Calculated properties

1. LaZrN2 [R-3m]: TASK near-Fermi-level density of states (DOS, window half-width ≈ 0.4 eV) 0.255 states/eV per atom
2. Mo3VS5Se3 [Pm]: rVV10 near-Fermi-level density of states (DOS, window half-width ≈ 0.4 eV) 0.375 states/eV per atom